Formula	Case	Method	Result
alpha-aluminum oxide	C_Al–Si_Al center, charge -1, spin 1/2, about C1 symmetry, nucleus: Al with 6 O at 1.83 to 2.10 Å, 3.13 Å from the atom with the most spin	DFT-HSE06	aluminum-27 nuclear quadrupole coupling eQV_zz/h 5.04 MHz; nuclear quadrupole coupling asymmetry η 0.40; net spin within the atom's Voronoi cell 0.005 electrons; integrated s spin density inside the atomic PAW sphere 0.001 electrons; l = 1 component of the spin population in the atom's PAW sphere 0.002 electrons; d contribution to the site's PAW-sphere spin magnetisation 0.001 electrons
w-aluminum nitride	Ir_Al defect, charge +1, spin 1/2, about C1 symmetry, nucleus: Al with 4 N at 1.88 to 1.92 Å, 3.23 Å from the atom with the most spin	DD-PBE0 on HSE06 geometries	aluminum-27 nuclear quadrupole coupling eQV_zz/h -2.24 MHz; net spin within the atom's Voronoi cell 0.004 electrons